First-principles data

compound; symmetry; case; functional; remark; result
La4Al2O; I4/mmm; -; r2SCAN meta-GGA; -; ΔEf -1.05 eV atom⁻¹
(112)-oriented LaPdIn4 surface; Cmcm; -; r2SCAN meta-GGA; -; surface energy per unit area 0.79 J/m2
(100)-oriented TiCoNi2 surface; Amm2; -; RPBE; on the TiCoNi2 side of (100), next to Co, Ni and Ti; "DFT-RPBE N2 dissociation barrier relative to the adsorbed molecule 1.26 eV; RPBE energy barrier for dissociative chemisorption of N2(g) 0.74 eV; DFT-RPBE energy of side-by-side N2 dissociation products 0.38 eV; RPBE energy of the N2 dissociation transition state relative to the gas-phase molecule and clean surface 0.74 eV"
Cu2MgSnS4; I-4; (112) surface; r2SCAN meta-GGA; may be polar; surface energy per unit area 0.57 J/m2
Nb3Mo; Fm-3m; (110) surface; the study of adsorption in HSE06 (starting from r2SCAN's structures); -; HSE06 adsorption energy of O -2.206 eV
TlSrCl3; Pnma; -; r2SCAN meta-GGA; -; magnetic moment 0.00 Bohr magnetons per atom
TlPt2Se3; P-3m1; -; r2SCAN+rVV10; -; magnetic moment 0.00 Bohr magnetons per atom
Y4BeBr5; C2/m; -; r2SCAN+rVV10; -; bulk modulus B0 32 GPa